Simulation summary

At the GGA-PBEsol level, SnGe2Si21 in Cm, no. 8 shows a mixing energy relative to SnSi7 and GeSi7 in the Cm structure of -2.266 meV per atom.